With HSE06, we obtain for Al5 As1 N4 in I-4m2, tetragonal a wavenumber of the lowest-lying optical phonon at the Brillouin zone centre (negative if imaginary) of 104.1 cm-1.

Calculations on Cd1 S3 Te1 Zn3 in P3m1, trigonal (uniaxial strain ∥ [1-100]: +0.75%) with PET-MAD-S 1.6 (machine-learned potential) yield a wavenumber of the lowest-lying optical phonon at the Brillouin zone centre (negative if imaginary) of 40.82 cm-1.